DFT results

H-terminated Si(001)-(2×1), reaction Cl(g) + H* → HCl(g) (abstraction by a radical) at a surface Si atom, 2.36 nm² cell; r2SCAN+rVV10 (remark: an electron probably moves on adsorption; other bonds change too; the surface has already gained unpaired spins); zero-point correction to the adsorption energy before reaction 0.04 eV
clean Si(001)-(2×1), reaction SnCl2(g) → SnCl2* (addition to dangling bonds; the Sn atom bridges the two sites) at neighbouring atoms of two dimers in one row (bare Ge and bare Ge), 2.36 nm² cell; r2SCAN+rVV10 (remark: one of the step's bonds has already formed); zero-point correction to the adsorption energy before reaction 0.05 eV
bare AlN(10-10), etch step PF3(g) → F (on 1 Al) + PF2 (on 1 Al and 1 N) (PF3 breaking its P-F bond), 0.93 nm² cell; r2SCAN+rVV10; zero-point correction to the adsorption energy before reaction 0.02 eV; zero-point correction to the reaction energy (from the separated reactants to the product) 0.05 eV
OH-terminated a-InGaZnO4, 6.9 OH/nm², etch step HF(g) → F (on 1 In) + H (on 1 O) (HF splitting its H-F bond, starting over In and O), 1.16 nm² cell; r2SCAN+rVV10 (remark: one patch of a glass that a learned potential made; the surface is metastable, as it has a lower form); zero-point correction to the adsorption energy before reaction 0.08 eV; zero-point correction to the reaction energy (from the separated reactants to the product) 0.11 eV
clean iridium (111) surface, reaction Ta(NMe2)5 → Ta(NMe2)4* + NMe2* (dissociative adsorption), 1.02 nm² cell; r2SCAN+rVV10; zero-point correction to the adsorption energy before reaction -0.01 eV; zero-point correction to the reaction energy (from the separated reactants to the product) -0.04 eV
otherwise hydrogen-terminated 4H-SiC(0001) surface with steps one bilayer high, reaction SiHCl(g) → SiHCl* (addition to dangling bonds; the Si atom bridges the two sites) at two neighbouring atoms of a step's edge (bare C and bare C), 2.62 nm² cell; r2SCAN+rVV10 (remark: one of the step's bonds has already formed); zero-point correction to the adsorption energy before reaction 0.14 eV
fluorinated β-Ga2O3(010), with 11.6 F per nm², ligand transfer F* + HCl → Cl* + HF, which hands Cl to a top Ga atom (originally bonded to 3 F and 2 O), 1.37 nm² cell; r2SCAN+rVV10 (remark: the surface is metastable, as it has a lower form); zero-point correction to the adsorption energy before reaction 0.07 eV; zero-point correction to the reaction energy (from the separated reactants to the separated products) 0.05 eV
low-cristobalite SiO2(101) with 4.9 F per nm², etch step F2(g) → 2 F (near the surface, with no covalent bond to it), with none of the surface's bonds parted, where F isn't free, but shares its unpaired electron with O, 2.0 Å away (the first reaction of F2 near the Si-O back bond of (*O)SiF3; once the site has reacted with 2 HF), 1.63 nm² cell; r2SCAN+rVV10; zero-point correction to the adsorption energy before reaction 0.02 eV; zero-point correction to the reaction energy (from the separated reactants to the product) 0.00 eV
amorphous AlOF, ligand transfer F* + HCl → Cl* + HF, which hands Cl to a top Al atom (originally bonded to 4 F and 2 O), 1.39 nm² cell; r2SCAN+rVV10 (remark: one site of one small amorphous model; the starting site has a lower form); zero-point correction to the adsorption energy before reaction 0.08 eV; zero-point correction to the reaction energy (from the separated reactants to the separated products) 0.04 eV
clean GaN(10-10) surface, reaction SiH4(g) → SiH3* + H* (dissociative adsorption; SiH3 goes to the N atom and H to the Ga atom) at two top atoms that surface each other across a trough (bare Ga and bare N), 1.32 nm² cell; r2SCAN+rVV10; zero-point correction to the adsorption energy before reaction 0.05 eV; zero-point correction to the reaction energy (from the separated reactants to the product) 0.05 eV
hydroxylated monoclinic-phase HfO2 (-111), OH site density 2.3 per nm² terminal plus 2.3 per nm² bridging, reaction O-H* + SiMe3(OEt) → O-SiMe3* + EtOH (first ligand exchange), 1.31 nm² cell; r2SCAN+rVV10; zero-point correction to the adsorption energy before reaction 0.00 eV
hydroxylated monoclinic ZrO2(-111) with 4.5×10¹⁴ cm⁻² bridging OH groups, reaction O-H* + Hf(NEtMe)4 → O-Hf(NEtMe)3* + HNEtMe (first ligand exchange), 1.33 nm² cell; r2SCAN+rVV10; zero-point correction to the adsorption energy before reaction 0.02 eV; zero-point correction to the reaction energy (from the separated reactants to the separated products) 0.01 eV